Calculated properties

formula  symmetry  system  method  remark  result
tetragonal Ti2CTe2  I4/mmm  -  DFT (LDA)  -  V/N 21.4 Å3/atom
tetragonal ZrTiO4 (zirconium titanate)  I41/a  (001) slab, 5.2 Å thick film  DFT-PBE  -  ionization energy 7.39 eV
CaSi2 (calcium disilicide)  -  film with its surfaces parallel to the (11-20) planes, ~12 Å thick, outermost Ca replaced by Ba  DFT-PBEsol  -  mean distance to the closest neighbouring atom 2.594 angstrom; separation of the outermost nuclei along the surface normal 10.62 angstrom; nearest-neighbor distance between a substituted site and the rest of the film 3.266 angstrom
trigonal Ge5Si3  P3m1  neutral Ge-site vacancy (site 4 of 5), 32-atom host supercell, Ge-rich regime  DFT-r2SCAN  doubtful: it includes the strain energy of another functional's geometry  formation enthalpy 2.82 eV